When a two-dimensional structure of S1 Se1 Sn1 in C2/m, #12 (1 layer) is calculated with rVV10, the conduction-band effective mass is 0.35 m0.

When Cu1 Rh3 Ti2 in P-3m1, #164 is calculated with PET-OMat-S (machine-learned potential), the K0 is 185 GPa.

We ran PBE0 on monoclinic hafnium oxide and found that its calculated largest gap near EF is 6.405 eV and its calculated E_LUMO − E_HOMO is 6.405 eV. In experiments on it, the band gap is 6.0 eV (monoclinic, approximate).

When the Ir1 La1 Zn1 (11-20) surface in P-6m2, #187 (10.8 Å film) is calculated with GAM, the N(E) within ~0.2 eV of EF is 0.518 states/eV per atom.

When the Cd3 Hg2 Se5 (11-20) surface in R3m, #160 (6.5 Å film) is calculated with AM05 (remark: doubtful: it includes the strain energy of another functional's geometry), the surface energy per unit area is 0.33 J/m^2.

We ran HLE16 on Bi2 Li1 Na5 O8 in Cmmm, #65 and found that its conduction-band effective mass is 0.90 m0.

When a neutral Ge vacancy in Ge2 Pd1 Zr2 in P4/mbm, #127 (30-atom cell, from the pure elements) is calculated with MACE-MPA-0 (machine-learned potential), the formation energy is 1.85 eV.

When the MnP-type tungsten phosphide (110) surface in Pnma, #62 (4.2 Å film) is calculated with PBEsol, the N(E) within ~0.2 eV of EF is 0.522 states/eV per atom.